Calculated properties

rev-vdW-DF2 gives Al(C2H5)Cl2* on Al/Co-terminated CoAl(110) (remark: some starts fell apart, so it may be short-lived) a change in zero-point energy upon adsorption of 0 eV, a q_Bader(ads) of -0.13 e, a change in work function due to adsorption of one adsorbate per 0.91 nm² of 0.16 eV and a highest harmonic vibrational frequency of the adsorbate of 2983 1/cm.

rev-vdW-DF2 predicts that Al(CH3)F2* on Mo(321) has a change in zero-point energy upon adsorption of 0 eV, a q_Bader(ads) of -0.47 e, a change in work function due to adsorption of one adsorbate per 1.11 nm² of 0.23 eV and a highest harmonic vibrational frequency of the adsorbate of 2993 1/cm.

rev-vdW-DF2 predicts that Al(CH3)3 adsorbed on Al/Rh-terminated RhAl(110) has a change in zero-point energy upon adsorption of 0.04 eV, a q_Bader(ads) of 0.28 e, a change in work function due to adsorption of one adsorbate per 1.01 nm² of -0.14 eV and a highest harmonic vibrational frequency of the adsorbate of 3001 1/cm.

rev-vdW-DF2 gives MoBr4 adsorbed on Mo/N-terminated β-Mo2N(001) a change in zero-point energy upon adsorption of 0.03 eV, a q_Bader(ads) of -1.12 e, a change in work function due to adsorption of one adsorbate per 1.08 nm² of 0.51 eV and a highest harmonic vibrational frequency of the adsorbate of 238 1/cm.

rev-vdW-DF2 predicts that Al(MeCp)(CH3)2 adsorbed on Al/Sc-terminated Al3Sc(111) (remark: some starts fell apart, so it may be short-lived) has a change in zero-point energy upon adsorption of -0.03 eV, a q_Bader(ads) of -0.60 e, a change in work function due to adsorption of one adsorbate per 1.16 nm² of -0.41 eV and a highest harmonic vibrational frequency of the adsorbate of 3131 1/cm.

rev-vdW-DF2 predicts that NH3 adsorbed on Co(0001) has a change in zero-point energy upon adsorption of 0.1 eV, a q_Bader(ads) of 0.10 e, a change in work function due to adsorption of one adsorbate per 0.85 nm² of -1.03 eV and a highest harmonic vibrational frequency of the adsorbate of 3427 1/cm.

rev-vdW-DF2 gives CH3CH(CH3)NH2 adsorbed on Ni/Si-terminated NiSi(010) (axes b < a < c) a change in zero-point energy upon adsorption of 0.06 eV, a q_Bader(ads) of -0.06 e, a change in work function due to adsorption of one adsorbate per 1.16 nm² of -1.04 eV and a highest harmonic vibrational frequency of the adsorbate of 3255 1/cm.

rev-vdW-DF2 gives CH2CNH* on Cu(111) a change in zero-point energy upon adsorption of 0.05 eV, a q_Bader(ads) of -0.67 e, a change in work function due to adsorption of one adsorbate per 0.9 nm² of -0.44 eV and a highest harmonic vibrational frequency of the adsorbate of 3259 1/cm.

rev-vdW-DF2 gives CH2CCH2* on Ru(0001) a change in zero-point energy upon adsorption of 0.02 eV, a q_Bader(ads) of -0.49 e, a change in work function due to adsorption of one adsorbate per 1.02 nm² of -0.43 eV and a highest harmonic vibrational frequency of the adsorbate of 3021 1/cm.

rev-vdW-DF2 predicts that H2 adsorbed on Si-terminated ZrSi2(021) (axes c < a < b) has a change in zero-point energy upon adsorption of 0.13 eV, a q_Bader(ads) of -0.09 e, a change in work function due to adsorption of one adsorbate per 0.92 nm² of -0.20 eV and a highest harmonic vibrational frequency of the adsorbate of 3395 1/cm.

rev-vdW-DF2 gives PF3 adsorbed on Al/Ir-terminated IrAl(110) a change in zero-point energy upon adsorption of 0.06 eV, a q_Bader(ads) of 0.03 e, a change in work function due to adsorption of one adsorbate per 1.02 nm² of 0.04 eV and a highest harmonic vibrational frequency of the adsorbate of 833 1/cm.

rev-vdW-DF2 gives SiCl3CH3 adsorbed on CsCl-type RuSi(110) with Ru/Si termination a change in zero-point energy upon adsorption of 0.01 eV, a q_Bader(ads) of 0.00 e, a change in work function due to adsorption of one adsorbate per 0.97 nm² of -0.80 eV and a highest harmonic vibrational frequency of the adsorbate of 3034 1/cm.

rev-vdW-DF2 gives SiH3CH3 adsorbed on the Si-terminated HfSi(210) surface (b < c < a) a change in zero-point energy upon adsorption of 0.01 eV, a q_Bader(ads) of -0.55 e, a change in work function due to adsorption of one adsorbate per 1.07 nm² of 0.02 eV and a highest harmonic vibrational frequency of the adsorbate of 3014 1/cm.

rev-vdW-DF2 gives SiHF3* on Rh(211) (remark: some starts fell apart, so it may be short-lived) a change in zero-point energy upon adsorption of 0.01 eV, a q_Bader(ads) of -0.05 e, a change in work function due to adsorption of one adsorbate per 1.07 nm² of -0.58 eV and a highest harmonic vibrational frequency of the adsorbate of 2292 1/cm.

rev-vdW-DF2 gives CHCCHCCF2 adsorbed on Al-terminated θ-CuAl2(001) a change in zero-point energy upon adsorption of 0.04 eV, a q_Bader(ads) of -2.76 e, a change in work function due to adsorption of one adsorbate per 1.46 nm² of 0.36 eV and a highest harmonic vibrational frequency of the adsorbate of 2946 1/cm.

rev-vdW-DF2 predicts that adsorbed AlH2(Me-amd) on nickel (111) (Me-amd: N,N'-dimethylacetamidinate) (remark: some starts fell apart, so it may be short-lived) has a change in zero-point energy upon adsorption of 0.04 eV, a q_Bader(ads) of 0.55 e, a change in work function due to adsorption of one adsorbate per 0.85 nm² of -1.97 eV and a highest harmonic vibrational frequency of the adsorbate of 3066 1/cm.

rev-vdW-DF2 gives CH3CHO adsorbed on Si-terminated IrSi(011) (axes b < a < c) a change in zero-point energy upon adsorption of 0.07 eV, a q_Bader(ads) of -0.88 e, a change in work function due to adsorption of one adsorbate per 1.57 nm² of -0.01 eV and a highest harmonic vibrational frequency of the adsorbate of 3006 1/cm.

rev-vdW-DF2 gives SiF2I2(ads) on NiSi2(111) with Si termination a change in zero-point energy upon adsorption of 0.02 eV, a q_Bader(ads) of -0.02 e, a change in work function due to adsorption of one adsorbate per 1.15 nm² of 0.05 eV and a highest harmonic vibrational frequency of the adsorbate of 912 1/cm.

rev-vdW-DF2 gives CH3 adsorbed on Si-terminated MnP-type RhSi(011) (axes b < a < c) a change in zero-point energy upon adsorption of 0.16 eV, a q_Bader(ads) of -0.64 e, a change in work function due to adsorption of one adsorbate per 1.58 nm² of -0.06 eV and a highest harmonic vibrational frequency of the adsorbate of 3019 1/cm.

rev-vdW-DF2 gives CH3CH2I* on Ir(111) a change in zero-point energy upon adsorption of -0.01 eV, a q_Bader(ads) of 0.34 e, a change in work function due to adsorption of one adsorbate per 1.03 nm² of -1.30 eV and a highest harmonic vibrational frequency of the adsorbate of 3037 1/cm.

rev-vdW-DF2 gives HCl* on Al/Ni-terminated NiAl(110) a change in zero-point energy upon adsorption of 0.01 eV, a q_Bader(ads) of -0.11 e, a change in work function due to adsorption of one adsorbate per 0.94 nm² of 0.48 eV and a highest harmonic vibrational frequency of the adsorbate of 2355 1/cm.

rev-vdW-DF2 gives CH3NH2 adsorbed on the TiSi2 (131) facet terminated by silicon and titanium (C54 structure, a axis shortest, c axis longest) a change in zero-point energy upon adsorption of 0.08 eV, a q_Bader(ads) of 0.04 e, a change in work function due to adsorption of one adsorbate per 1.11 nm² of -0.77 eV and a highest harmonic vibrational frequency of the adsorbate of 3405 1/cm.

rev-vdW-DF2 gives SiI3OCH3(ads) on TaSi2(10-12) with Si termination a change in zero-point energy upon adsorption of 0.01 eV, a q_Bader(ads) of -0.02 e, a change in work function due to adsorption of one adsorbate per 1.53 nm² of -0.53 eV and a highest harmonic vibrational frequency of the adsorbate of 3033 1/cm.

rev-vdW-DF2 predicts that Mo(PF3)6 adsorbed on Si-terminated hexagonal MoSi2(10-11) has a change in zero-point energy upon adsorption of 0.02 eV, a q_Bader(ads) of -0.11 e, a change in work function due to adsorption of one adsorbate per 1.78 nm² of -0.01 eV and a highest harmonic vibrational frequency of the adsorbate of 911 1/cm.